BaSr3Cu8O16 (Cmmm) by DFT (r2SCAN) -> magnetic moment per atom 0.00 Bohr magnetons per atom
defect chalcopyrite CdAl2S4 (I-4) by hybrid DFT (HSE06) -> magnetic moment per atom 0.00 Bohr magnetons per atom
ruthenium monoboride (Cmcm) by DFT (r2SCAN) -> magnetic moment per atom 0.00 Bohr magnetons per atom
AgMoO2(PO4) (C2) by DFT (r2SCAN) -> magnetic moment per atom 0.00 Bohr magnetons per atom
Tl2Te2Br (I4/mmm) by r2SCAN+rVV10 -> magnetic moment per atom 0.00 Bohr magnetons per atom
CsRbSeO4 (Cmcm) by DFT (r2SCAN) -> magnetic moment per atom 0.00 Bohr magnetons per atom
imiterite Ag2HgS2 by DFT (r2SCAN) -> magnetic moment per atom 0.00 Bohr magnetons per atom
γ-sodium tetrafluoroberyllate by DFT (r2SCAN) -> magnetic moment per atom 0.00 Bohr magnetons per atom
HfGa2-type TiAl2 by DFT (r2SCAN) -> magnetic moment per atom 0.00 Bohr magnetons per atom
calcium carbonate (P1) by DFT (r2SCAN) -> magnetic moment per atom 0.00 Bohr magnetons per atom
KBr2Cl (P4/nmm) by DFT (r2SCAN) -> magnetic moment per atom 0.00 Bohr magnetons per atom
Y2BiI (R-3m) by DFT (r2SCAN) -> magnetic moment per atom 0.00 Bohr magnetons per atom
AlHS (P3m1) by HSE06+D3 -> magnetic moment per atom 0.00 Bohr magnetons per atom
CsKCl2 (P4/mmm) by r2SCAN+rVV10 -> magnetic moment per atom 0.00 Bohr magnetons per atom
Li6PdPt2 (P6/mmm) by r2SCAN+rVV10 -> magnetic moment per atom 0.00 Bohr magnetons per atom
sodium dithiophosphate (C2) by r2SCAN+rVV10 -> magnetic moment per atom 0.00 Bohr magnetons per atom